First-principles data

Crystal & Symmetry & Case & Functional & Remark & Result \\
\hline
product complex of the gas-phase reaction Hf(CH3O)(MeCp)2(CH3) + Si(OH)(NH2)3 → Hf(OSi(NH2)3)(MeCp)2(CH3) + CH3OH & - & singlet; second reactant: a molecular model of a silanol on nitride; surface modeled: silicon nitride & ωB97M-V//ωB97X-D3(BJ) & not checked against measurements & enthalpy at 298 K with respect to the infinitely separated reactants -58.8 kJ/mol \\
amorphous Al$_{2}$O$_{3}$ with 7.2×10¹⁴ OH/cm² & - & inhibitor layer of aniline (bound by aniline + OH* → C6H6N* + H2O), lateral cell area: 1.11 nm² & r2SCAN+rVV10 & this method missed its lab check on layers' densities and losses; one patch of a glass that a learned potential made; the full layer is unfavourable at 200 °C and 100 Pa; the slab has a lower form & reaction energy per newly adsorbed molecule as the surface density rises from 3.6 to 4.5 molecules/nm² 0.59 eV; reaction energy per newly adsorbed molecule as the surface density rises from 4.5 to 5.4 molecules/nm² 1.94 eV \\
wurtzite GaN & No. 186 & hydrogen–vacancy complex (H$_{\mathrm{i}}$–v$_{\mathrm{Ga}}$), M$_{tot}$ = 1 μ_B at q = -1, M$_{tot}$ = 0 μ_B at q = -2 & DD-r2SCAN & such values missed their lab check & vertical emission energy for radiative capture of an electron by the defect in charge state -1 0.97 eV; vertical photoionization energy for electron emission from charge state -2 2.26 eV; vertical emission energy for radiative hole capture at charge state -2 1.43 eV; Franck-Condon photoionization energy for hole release from charge -1 2.72 eV \\
amorphous SiO$_{2}$ with 4.1×10¹⁴ OH/cm² & - & reaction O-[C3H9Si]* + Ru(EtCp)2 → O-Ru(EtCp)* + [C3H9Si]EtCp (Ru(EtCp)2 = bis(ethylcyclopentadienyl)ruthenium) at a full inhibitor layer of (diethylamino)trimethylsilane (bound by SiMe3(NEt2) + H* → SiC3H9* + C4H11N; 2.8 per nm²), less one molecule per cell,, 10 Pa gas pressure, 1.45 nm² cell & transition-state theory on ωB97M-V//r2SCAN+rVV10 & not checked against measurements; a higher saddle may lie on the way; from a constrained structure, not a true saddle; one patch of a glass that a learned potential made; the slab has a lower form; with estimated vibrations & log10(r$_{net}$ / s⁻¹) per site at 150 °C, competing reactions neglected -40.9; log10(r$_{net}$ / s⁻¹) per site at 250 °C, competing reactions neglected -33.6; log10(r$_{net}$ / s⁻¹) per site at 350 °C, competing reactions neglected -28.7 \\
Al$_{2}$MgO$_{4}$ spinel & - & iron at the aluminum position (Fe$_{\mathrm{Al}}$), Δμ$_{i}$ = 0 for all elements, relative to the elemental phases & r2SCAN with HSE06 band edges & not checked against measurements & formation energy with the Fermi level at midgap 4.52 eV; favored charge state for the Fermi level at the gap center 0.00 e \\
interstitial B at the Σ9 (221)[1-10] symmetric tilt grain boundary in fluorite CoSi2 & - & area per solute atom of 1.27 nm² & GGA-PBEsol & not checked against measurements & lowest segregation energy relative to an interstitial site in bulk CoSi$_{2}$ (negative = favored) -1.31 eV \\
a free-standing (010) film of 12 cation layers cut from monoclinic (P21/c) Hf0.5Zr0.5O2 & - & Hf and Zr in alternate planes, bare & LDA on r2SCAN+rVV10 geometries & not checked against measurements & surface energy γ (mean of both faces) 1.7 J/m^2; excess energy over the monoclinic bulk crystal (space group P21/c) 230.3 meV per cation; absolute difference in E$_{vac}$ between the top and bottom surfaces 0.08 eV \\
CuAu-I ordered As$_{2}$GaIn & No. 115 & antisite indium on the arsenic sublattice (In$_{\mathrm{As}}$), M$_{tot}$ = 1 μ_B at q = +1, M$_{tot}$ = 0 μ_B at q = 0 & HISS & this method missed its lab check & donor level (0/+) above E$_{v}$ 0.30 eV; donor level (0/+) below E$_{c}$ 0.65 eV \\
AlClF* → AlF* + Cl* on the Al-terminated RuAl(100) surface & - & - & harmonic transition-state theory on r2SCAN+rVV10//rev-vdW-DF2 & the same calculation in rev-vdW-DF2 missed its lab check on barriers & log10 k$_{f}$(200 °C) in s⁻¹ 7.0; log10 k$_{f}$(300 °C) in s⁻¹ 8.1; log10 k$_{f}$(400 °C) in s⁻¹ 8.8; base-10 logarithm of the per-site reverse rate constant in s⁻¹ at 300 °C and unit coverages 10.6 \\
a-InGaZnO (In:Ga:Zn = 2:1:2) & - & Zn atom (neighbours O at 1.91, 1.94 and 2.04 Å; nearest metal Ga at 3.01 Å; 1.86 Å from the defect) at an O vacancy (charge +1; the missing O was bonded to 1 In, 1 Ga and 1 Zn; nearest metals Ga at 1.8 Å, Zn at 1.9 Å, In at 2.4 Å, Zn at 3.3 Å and Zn at 3.4 Å) & LAK on r2SCAN geometries & not checked against measurements; a learned potential made the glass; the isotropic part lacks core polarization; this form is never the stable one in HSE06 & ⁶⁷Zn isotropic hyperfine parameter A$_{iso}$ 186 MHz; ⁶⁷Zn HFC tensor principal value of least magnitude 175 MHz; zinc-67 principal hyperfine parameter A of intermediate magnitude 178 MHz; principal ⁶⁷Zn hyperfine coupling constant of largest magnitude 206 MHz \\
the reaction Ir(EtCp)(cod)(g) + 15 NH3(g) → Ir(s) + 15 HCN(g) + 51/2 H2(g) & - & cod: 1,5-cyclooctadiene & ωB97M-V with measured sublimation enthalpies & this method missed its lab check & enthalpy of reaction at 298 K 28.14 eV \\
reaction Ru(dmpd)* + O* → Ru(CH3C(CH2)CC(CH2)CH3)* + OH* on Ru(10-11) & - & dmpd: 2,4-dimethylpentadienyl & RPBE//rev-vdW-DF2 & this method puts whole depositions too far uphill & reaction energy for separately adsorbed reactants and products 0.71 eV \\
monoclinic HfO$_{2}$ & No. 14 & phosphorus at the oxygen position (P$_{\mathrm{O}}$), Wyckoff position 4e, coordinated by 3 Hf and 1 O at an average distance of 2.19 Å & DD-RSH-CAM & an unsure finite-size correction; this method missed its lab check & transition level (3+/5+) above E$_{v}$ 3.23 eV; transition level (3+/5+) below E$_{c}$ 3.56 eV \\
anatase O$_{2}$Ti & No. 141 & germanium at the titanium position (Ge$_{\mathrm{Ti}}$) & DD-RSH-CAM & the carriers may be the host's own; a charge may not be stable & double donor level (+/2+) above E$_{v}$ 1.17 eV; double donor level (+/2+) below E$_{c}$ 3.49 eV \\
Ni & Fm-3m & Cr on Ni's site & RPBE & this method missed its lab check & triply degenerate eigenvalue of the elastic dipole tensor (> 0 for dilatation of the crystal) 1.3 eV \\
a (100) superlattice of rutile TiO2 and SnO2 & - & 1 and 3 cation planes in turn, stress-free, space group P2, the ideal rutile cell's axes & PBEsol on r2SCAN+rVV10 geometries & not checked against measurements & a-axis Born effective charge averaged over the O atoms -2.25 e; site-averaged b-axis Born effective charge of oxygen -2.28 e; Born effective charge along c averaged over all O ions -2.47 e \\